1. anatase TiO<sub>2</sub> (I41/amd) doped with W on 6.25% of the Ti sites (1.8×10²¹ cm⁻³), periodic array of neutral dopants, at the undoped r2SCAN lattice, no spin-orbit coupling: TASK on r²SCAN geometries (remark: the same calculation in HSE06 missed its lab check) rigid-band electron optical effective mass of the undoped host at equal carrier density 1.46 m_0, unscreened plasma energy of the undoped host in the rigid-band approximation at the same electron concentration 1.86 eV
2. InAlP2 (P-4m2) with S on 6.25% of the P sites (1.4×10²¹ cm⁻³), ordered alloy, periodic array of neutral dopants, at the undoped r2SCAN lattice, no spin-orbit coupling: HSE06 on r²SCAN geometries (remark: this method missed its lab check; the sampled k-points may miss some valleys) m*<sub>opt</sub> (undoped host + jellium, same electron concentration) 0.430 m_0, unscreened ω<sub>p</sub> of the jellium-compensated pristine host at equal electron concentration 2.09 eV
3. GaP (F-43m) at 6.25% Be occupancy of the Ga site (1.5×10²¹ Be atoms per cm³), periodic array of neutral dopants, at the undoped r2SCAN lattice, no spin-orbit coupling: r2SCAN (remark: the same calculation in HSE06 missed its lab check) Drude effective mass for an equal density of holes in the rigid bands of the undoped host 0.483 m_0, rigid-band unscreened plasma energy of the pristine host at equal hole density 2.10 eV
4. Si<sub>3</sub>Ge:B (P-4m2, [B] = 1.9×10²⁰ cm⁻³, 0.521% of Si sites), ordered alloy, periodic array of neutral dopants, site beside 4 Si, at the undoped r2SCAN lattice, site symmetry -42m, no spin-orbit coupling: TASK on r²SCAN geometries (remark: the same calculation in HSE06 missed its lab check; another form is close in energy, and other methods may prefer it) Drude effective mass for an equal density of holes in the rigid bands of the undoped host 0.286 m_0, rigid-band unscreened plasma energy of the pristine host at equal hole density 0.952 eV
5. AlSb (F-43m) at 6.25% Cd occupancy of the Al site (1.1×10²¹ Cd atoms per cm³), periodic array of neutral dopants, at the undoped r2SCAN+rVV10 lattice, no spin-orbit coupling: HSE06 on r²SCAN geometries (remark: this method missed its lab check) Drude effective mass for an equal density of holes in the rigid bands of the undoped host 0.437 m_0, rigid-band unscreened plasma energy of the pristine host at equal hole density 1.84 eV
6. AlAs (F-43m) at 6.25% Si occupancy of the Al site (1.4×10²¹ Si atoms per cm³), periodic array of neutral dopants, at the undoped r2SCAN lattice, no spin-orbit coupling: TASK on r²SCAN geometries (remark: the same calculation in HSE06 missed its lab check) rigid-band electron optical effective mass of the undoped host at equal carrier density 0.421 m_0, unscreened plasma energy of the undoped host in the rigid-band approximation at the same electron concentration 2.11 eV
7. beryllium-doped InAlP<sub>2</sub> (P-4m2) with [Be_Al] = 1.4×10²¹ cm⁻³ (12.5% of that sublattice), ordered alloy, periodic array of neutral dopants, at the undoped r2SCAN lattice, no spin-orbit coupling: TASK on r²SCAN geometries (remark: the same calculation in HSE06 missed its lab check) hole optical effective mass (undoped host, same hole concentration, jellium background) 0.684 m_0, unscreened ħω_p (undoped host, same hole concentration in jellium) 1.66 eV
8. α-Ga<sub>2</sub>O<sub>3</sub> (R-3c) with a 3.12% Hf fraction on the Ga sublattice (1.3×10²¹ cm⁻³), periodic array of neutral dopants, at the undoped r2SCAN lattice, no spin-orbit coupling: LAK on r²SCAN geometries (remark: the same calculation in HSE06 missed its lab check) rigid-band electron optical effective mass of the undoped host at equal carrier density 0.438 m_0, unscreened plasma energy of the undoped host in the rigid-band approximation at the same electron concentration 2.02 eV
9. zinc-doped AlAs (F-43m) with a dopant concentration of 3.4×10²⁰ atoms/cm³ (1.56% of the aluminum replaced), periodic array of neutral dopants, at the undoped r2SCAN lattice, no spin-orbit coupling: TASK on r²SCAN geometries (remark: the same calculation in HSE06 missed its lab check) Drude effective mass for an equal density of holes in the rigid bands of the undoped host 0.539 m_0, rigid-band unscreened plasma energy of the pristine host at equal hole density 0.934 eV
10. silicon-doped AlAs (F-43m) with a dopant concentration of 3.4×10²⁰ atoms/cm³ (1.56% of the aluminum replaced), periodic array of neutral dopants, at the undoped r2SCAN lattice, no spin-orbit coupling: TASK on r²SCAN geometries (remark: the same calculation in HSE06 missed its lab check) rigid-band electron optical effective mass of the undoped host at equal carrier density 0.361 m_0, unscreened plasma energy of the undoped host in the rigid-band approximation at the same electron concentration 1.14 eV
11. InAlP2 (P-4m2) with Se on 3.12% of the P sites (6.8×10²⁰ cm⁻³), ordered alloy, periodic array of neutral dopants, at the undoped r2SCAN lattice, no spin-orbit coupling: r2SCAN (remark: the same calculation in HSE06 missed its lab check) rigid-band electron optical effective mass of the undoped host at equal carrier density 0.429 m_0, unscreened plasma energy of the undoped host in the rigid-band approximation at the same electron concentration 1.48 eV
12. Fd-3m Si with [Zn_Si] = 1.5×10²¹ cm⁻³ (3.12% of lattice sites), periodic array of neutral dopants, at the undoped r2SCAN lattice, no spin-orbit coupling: LAK on r²SCAN geometries (remark: the same calculation in HSE06 missed its lab check) Drude effective mass for an equal density of holes in the rigid bands of the undoped host 0.451 m_0, rigid-band unscreened plasma energy of the pristine host at equal hole density 3.08 eV
13. cubic BN (F-43m) with O on 1.56% of the N sites (1.3×10²¹ cm⁻³), periodic array of neutral dopants, at the undoped r2SCAN lattice, no spin-orbit coupling: HSE06 on r²SCAN geometries (remark: this method missed its lab check) rigid-band electron optical effective mass of the undoped host at equal carrier density 0.407 m_0, unscreened plasma energy of the undoped host in the rigid-band approximation at the same electron concentration 2.12 eV
14. cubic SrTiO3 (Pm-3m) with Ta on 12.5% of the Ti sites (2.1×10²¹ cm⁻³), periodic array of neutral dopants, at the undoped r2SCAN lattice, no spin-orbit coupling: TASK on r²SCAN geometries (remark: the same calculation in HSE06 missed its lab check; forms that distort the whole host were lower) rigid-band electron optical effective mass of the undoped host at equal carrier density 0.803 m_0, unscreened plasma energy of the undoped host in the rigid-band approximation at the same electron concentration 1.90 eV
15. zinc-doped BAs (F-43m) with a dopant concentration of 5.7×10²⁰ atoms/cm³ (1.56% of the boron replaced), periodic array of neutral dopants, at the undoped r2SCAN lattice, no spin-orbit coupling: LAK on r²SCAN geometries (remark: the same calculation in HSE06 missed its lab check) Drude effective mass for an equal density of holes in the rigid bands of the undoped host 0.338 m_0, rigid-band unscreened plasma energy of the pristine host at equal hole density 1.53 eV
16. BAs (F-43m) with S on 1.56% of the As sites (5.7×10²⁰ cm⁻³), periodic array of neutral dopants, at the undoped r2SCAN lattice, no spin-orbit coupling: r2SCAN (remark: the same calculation in HSE06 missed its lab check) rigid-band electron optical effective mass of the undoped host at equal carrier density 0.330 m_0, unscreened plasma energy of the undoped host in the rigid-band approximation at the same electron concentration 1.54 eV
17. 2H-WS2 (P63/mmc) with Cl on 2.08% of the S sites (7.7×10²⁰ cm⁻³), bulk layered crystal, periodic array of neutral dopants, at the undoped r2SCAN+rVV10 lattice, site symmetry 3m, no spin-orbit coupling: r²SCAN on r²SCAN+rVV10 geometries (remark: the same calculation in HSE06 missed its lab check; another form is close in energy, and other methods may prefer it) rigid-band electron optical effective mass of the undoped host at equal carrier density 0.622 m_0, unscreened plasma energy of the undoped host in the rigid-band approximation at the same electron concentration 1.30 eV
18. cadmium-doped AlAs (F-43m) with a dopant concentration of 6.8×10²⁰ atoms/cm³ (3.12% of the aluminum replaced), periodic array of neutral dopants, at the undoped r2SCAN lattice, no spin-orbit coupling: LAK on r²SCAN geometries (remark: the same calculation in HSE06 missed its lab check) Drude effective mass for an equal density of holes in the rigid bands of the undoped host 0.568 m_0, rigid-band unscreened plasma energy of the pristine host at equal hole density 1.29 eV
19. silicon-doped AlP (F-43m) with a dopant concentration of 7.6×10²⁰ atoms/cm³ (3.12% of the aluminum replaced), periodic array of neutral dopants, at the undoped r2SCAN lattice, no spin-orbit coupling: HSE06 on r²SCAN geometries (remark: this method missed its lab check) rigid-band electron optical effective mass of the undoped host at equal carrier density 0.408 m_0, unscreened plasma energy of the undoped host in the rigid-band approximation at the same electron concentration 1.60 eV
20. SiGe (F-43m) with Cd on 6.25% of the Ge sites (1.5×10²¹ cm⁻³), ordered alloy, periodic array of neutral dopants, at the undoped r2SCAN lattice, no spin-orbit coupling: r2SCAN (remark: the same calculation in HSE06 missed its lab check) Drude effective mass for an equal density of holes in the rigid bands of the undoped host 0.390 m_0, rigid-band unscreened plasma energy of the pristine host at equal hole density 3.22 eV
21. InAlP<sub>2</sub>:Si (P-4m2, [Si] = 3.4×10²⁰ cm⁻³, 3.12% of Al sites), ordered alloy, periodic array of neutral dopants, at the undoped r2SCAN lattice, no spin-orbit coupling: r2SCAN (remark: the same calculation in HSE06 missed its lab check) rigid-band electron optical effective mass of the undoped host at equal carrier density 0.428 m_0, unscreened plasma energy of the undoped host in the rigid-band approximation at the same electron concentration 1.05 eV
22. Si-substituted cubic BN (F-43m) ([Si] = 1.3×10²¹ cm⁻³, 1.56% of B sites), periodic array of neutral dopants, at the undoped r2SCAN lattice, no spin-orbit coupling: HSE06 on r²SCAN geometries (remark: this method missed its lab check) rigid-band electron optical effective mass of the undoped host at equal carrier density 0.407 m_0, unscreened plasma energy of the undoped host in the rigid-band approximation at the same electron concentration 2.12 eV
23. Si3Ge (P-4m2) with Be on 2.08% of the Si sites (7.5×10²⁰ cm⁻³), ordered alloy, periodic array of neutral dopants, site beside 2 Si and 2 Ge, at the undoped r2SCAN lattice, site symmetry mm2, no spin-orbit coupling: TASK on r²SCAN geometries (remark: the same calculation in HSE06 missed its lab check; another form is close in energy, and other methods may prefer it) Drude effective mass for an equal density of holes in the rigid bands of the undoped host 0.344 m_0, rigid-band unscreened plasma energy of the pristine host at equal hole density 2.46 eV
24. BAs (F-43m) at 6.25% Be occupancy of the B site (2.3×10²¹ Be atoms per cm³), periodic array of neutral dopants, at the undoped r2SCAN lattice, no spin-orbit coupling: HSE06 on r²SCAN geometries (remark: this method missed its lab check) Drude effective mass for an equal density of holes in the rigid bands of the undoped host 0.380 m_0, rigid-band unscreened plasma energy of the pristine host at equal hole density 2.88 eV